DFT results

r2SCAN run on BaCu₆As₂ [P4/mmm] finished: density = 7.273 g/cm³, mean distance to the nearest neighbour = 2.552 Å, lattice constant a = 4.177 Å, lattice constant c = 8.748 Å, mean distance from the Ba site to its 16 nearest neighbours = 3.550 Å